Computed values

amorphous InGaZnO4, Ga atom (bonded to 4 O; to 5 O without the defect; 2.29 Å from the defect) at an O vacancy (charge +2; the missing O was bonded to 1 In, 1 Ga and 1 Zn; nearest metals Zn at 2.0 Å, Ga at 2.3 Å, In at 2.5 Å, Ga at 3.1 Å and Ga at 3.3 Å); r2SCAN (remark: not checked against measurements; a learned potential made the glass; without the cell's charged background, about 0.2 eV higher per unit of positive charge; with the core hole its sign may differ); initial-state ΔBE(Ga 1s) vs. the Ga mean in the defect-free film 0.34 eV; change in the atom's initial-state Ga 1s binding energy on introducing the defect 0.51 eV
N(CH3)3 adsorbed on Ni-terminated δ-Ni2Si(100) (axes b < a < c); rev-vdW-DF2; shortest adsorbate-to-substrate N–Ni bond distance 2.04 angstrom; C–N bond distance in the adsorbate 1.48 angstrom
gaseous Co(allyl)(CO)3⁻, doublet, rearranged, anion of: (allyl)tricarbonylcobalt; ωB97X-D3(BJ); shortest Co–C distance 1.788 angstrom
a-InGaZnO (In:Ga:Zn = 2:1:1), O atom (of those within 4 Å) whose 1s level changes most at an O vacancy (charge +2); r2SCAN with a full core hole (remark: such values missed their lab check; a learned potential made the glass; some sites aren't minima in HSE06; some sites include a lasting rearrangement of the glass); site-averaged oxygen K-edge X-ray absorption centroid shift (16 sites, each referenced to the same atom without the defect) -0.02 eV; minimum signed shift among 16 sites of the O K-edge NEXAFS centroid from that of the same atom in the defect-free cell -0.39 eV; O K-edge XANES centroid shift vs. the same atom without the defect (max of 16 sites) 0.57 eV; spread (1 s.d.) of the shift in the centre of gravity of the O K-edge absorption among 16 sites 0.27 eV
MFM capacitor at 0 V (ferroelectric: tetragonal P4mm PbTiO3 (001), both electrodes: Pt (001)), 17 cation planes thick, ending in PbO, fcc Pt strained to fit the film, abrupt single-domain model; LDA on r2SCAN+rVV10 geometries (remark: the same calculation in r2SCAN+rVV10 missed its lab check; includes any change in the interface's bonding); electron barrier with polarization pointing away from the electrode minus that with it pointing toward the electrode 0.39 eV
reaction iPr-amd* → CH3CH(CH3)NC(CH2)NCH(CH3)CH3* + H* on Si-terminated NiSi2(111), iPr-amd: N,N'-diisopropylacetamidinate; optB88-vdW//rev-vdW-DF2 (remark: not checked against measurements); energy of reaction with all species adsorbed separately 0.08 eV
Si DB backed by three O atoms near the Si(001)/SiO2 interface, 3.1 Å into the amorphous SiO2 from interface 1, total charge 0, reaction: Si• + H2 → Si-H + H; r2SCAN + transition-state theory with a kT/h prefactor (remark: one path at one site in one model; an end point may not be fully relaxed; the same calculation in HSE06 missed its lab check); log10 of the forward rate constant (s⁻¹) from the ZPE-corrected barrier at 125 °C 8.5; log10 of the forward rate constant (s⁻¹) from the ZPE-corrected barrier at 400 °C 10.5
substitutional carbon (C_O) with additional fluorine near the a-Al2O3/a-InGaZnO4 heterointerface, 2.8 Å into the amorphous InGaZnO4 from interface 1; TASK (remark: one site in one model; includes a wider rearrangement of the stack; an unsure charge correction; the same calculation in HSE06 missed its lab check); +4/+3 CTL referenced to the VBM of amorphous InGaZnO4 1.08 eV
a-InGaZnO (In:Ga:Zn = 2:3:1), In atom (bonded to 6 O; to 5 O without the defect; 3.76 Å from the defect) at interstitial H (charge -1; as H on metal; nearest metals Ga at 1.5 Å, Ga at 1.9 Å, Ga at 3.1 Å, Ga at 3.6 Å and In at 3.8 Å); r2SCAN (remark: not checked against measurements; a learned potential made the glass; usually not the lowest form at this charge; includes a lasting rearrangement of the glass; without the cell's charged background, about 0.2 eV higher per unit of positive charge; with the core hole its sign may differ); initial-state ΔBE(In 1s) vs. the In mean in the defect-free film 0.10 eV; change in the atom's initial-state In 1s binding energy on introducing the defect -0.32 eV
low-cristobalite SiO2(101) carrying 4.9 single silanol (≡Si–OH) sites per nm², etch step (*CH2)(*O)2SiF + HF(g) + NH3(g) → (*CH2)(*O)SiF2 + *OH + NH3(g) (HF breaking the Si-O back bond, with NH3 as the proton's relay; CH2 in place of one of the site's O neighbours), 1.63 nm² cell; r2SCAN+rVV10; Δμ per cell along the outward normal (final minus initial surface, any gaseous product removed) 0.08 e Å
clean W(110), reaction HfCp(NMe2)3 → C11H22HfN3* + H* (by C-H scission; HfCp(NMe2)3 = (cyclopentadienyl)tris(dimethylamido)hafnium) at a full inhibitor layer of butanethiol (bound by BuSH → C4H9* + S* + ½ H2; 2.7 per nm²), less one molecule per cell,, 1.48 nm² cell, gas at 10 Pa; transition-state theory on optB88-vdW//r2SCAN+rVV10 (remark: not checked against measurements; an unconfirmed saddle; with estimated vibrations); Arrhenius activation energy of the reaction from the adsorbed state at 250 °C 0.33 eV; log10 of the forward rate constant from the adsorbed state (s⁻¹) at 250 °C 9.9; decadic logarithm of the reverse reaction rate constant, k in s⁻¹, at 250 °C 3.9; decadic logarithm of the reaction probability per incident molecule at 250 °C -1.1
indium zinc oxide (amorphous, 1 In per 3 Zn), Zn atom (bonded to 5 O at 2.08 to 2.17 Å), defect-free, quenched sample 3; HSE06 on r2SCAN geometries (remark: such values missed their lab check; a learned potential made the glass); electric quadrupole interaction constant C_Q(⁶⁷Zn) 20.4 MHz
InAs (F-43m) with B on 6.25% of the In sites (1.1×10²¹ cm⁻³), periodic array of neutral dopants, at the undoped r2SCAN+rVV10 lattice, no spin-orbit coupling; LAK on r2SCAN geometries (remark: not checked against measurements); Ω_cell × rms electron–dopant matrix element M_kk′ for k and k′ 1.03 Å⁻¹ apart at 1.19 eV from the band edge 60 eV Å³
aluminium nitride, N-site vacancy adjacent to substitutional C on the N site, in the lowest form on its migration path; r2SCAN (remark: a rival form or path lies close; not checked against measurements); lowest principal value of the defect elastic dipole, q = +2, Fermi energy at the valence-band maximum (expansion positive) 10.7 eV; middle eigenvalue of the elastic dipole tensor, charge state +2, E_F at the valence band maximum (positive for lattice expansion) 11.1 eV; P_max(q = +2, E_F = E_VBM), largest eigenvalue of the elastic dipole tensor (positive = expansion) 22.8 eV
Cp adsorbed on N/Ti-terminated TiN(100); rev-vdW-DF2 (remark: this method missed its lab check); formation energy referenced to gas-phase CH4 and H2 4.79 eV
gas-phase dissociative electron attachment e⁻ + SnCl(NMe2) → SnCl + NMe2⁻; PBE0-D3(BJ)//ωB97X-D3(BJ) (remark: not checked against measurements); thermodynamic threshold energy at 0 K 2.27 eV
the gas-phase abstraction SiH3N(CH3)2 + O → SiH2N(CH3)2 + OH; PW6B95-D3(BJ) on a saddle from the learned potential OrbMol-v2 (remark: not checked against measurements; DFT didn't confirm this saddle); transition-state electronic energy relative to the separated reactants (triplet path) -22.3 kJ/mol
gas-phase dissociation SbH2(NEtMe) → SbH2 + NEtMe; ωB97M-V//ωB97X-D3(BJ) (remark: not checked against measurements); ΔE_diss(0 K) 1.98 eV
gallium mononitride, Ga-site vacancy, charge -3, atom: Ga with 4 N at 1.85 to 1.99 Å, 3.1 Å from the defect; PBEsol ΔSCF on r2SCAN geometries (remark: such values missed their lab check, which had only other elements); Ga 2p core-electron binding energy shift (ΔCEBE) relative to the pristine lattice -1.39 eV
SiBr2I2/MoSi2(10-11) (hexagonal phase, Si termination); rev-vdW-DF2 (remark: this method missed its lab check); surface binding energy of the adsorbate, E_b (negative if bound) -0.68 eV; formation energy relative to HBr(g), SiH4(g), HI(g) and H2(g) -3.50 eV
the reaction N2O* → N2* + O* on Cu(111); RPBE//rev-vdW-DF2 (remark: the saddle is mainly another motion than the bond's breaking); forward activation barrier from the adsorbed reactant 0.76 eV; E_a,app (from the gas-phase reactant) 0.86 eV
β-Si3N4 in P63/m, C on Si's site next to Hf on Si's site, charge 0, C1 but nearly Cs symmetry, local vibrational mode: the highest of 2, mainly a stretch of N-C; HSE06 at r2SCAN's lattice; wave number within the harmonic approximation 1353 cm⁻¹
dissociative attachment process e + CoHF → F + CoH⁻ in the gas phase; ωB97M-V//ωB97X-D3(BJ) (remark: not checked against measurements; a ground state's spin is unsure); thermodynamic threshold energy at 0 K 4.41 eV
the aqueous oxidation of the Ge-Si bond of GeH(SiH3)(OH)-SiH3 (a cluster model of SiGe) by H2O2, 3 further explicit waters, etchant at 1 mol/L, multistep oxidation; LC-ωPBE-D3(BJ)/SMD//B3LYP-D4 (remark: this method missed its lab check); reactant-complex free energy at 25 °C, referenced to the free reactants 19.3 kJ/mol; G(TS1) − ΣG(isolated reactants) at 25 °C (Si–O bond formation and 2 H transfers) 83.9 kJ/mol; free energy at 25 °C of the 1st intermediate, before bond scission, taking the separated reactants as zero 78.7 kJ/mol; G(TS2) − G(separated reactants) for the Ge–Si bond-breaking step at 25 °C 108.2 kJ/mol; Gibbs free energy of the second intermediate (bond cleaved, nothing in its place) relative to the separated reactants at 25 °C 76.7 kJ/mol; Gibbs energy of the third transition state relative to the separated reactants (Ge-O forms and O-O breaks, 25 °C) 122.4 kJ/mol